First-principles data

YPt4Zn2Al (space group R-3m, no. 166) was studied in r²SCAN, where its color coordinate L* equals 83, its a* value equals -1, its b* value equals 7 and its CIELAB chroma equals 7.

YCoSi2 (space group Cmcm, no. 63) was studied in r²SCAN, where its color coordinate L* equals 69, its a* value equals 1, its b* value equals -1 and its CIELAB chroma equals 1.

Within r²SCAN, Sr2Zn4Sn3Ge (space group P-4m2, no. 115) is found to have a color coordinate L* of 79, an a* value of -3, a b* value of 0.00 and a CIELAB chroma of 3.

Pd6Ag5Zn (space group Cmmm, no. 65) was studied in r²SCAN, where its color coordinate L* equals 80, its a* value equals 0.00, its b* value equals 5 and its CIELAB chroma equals 5.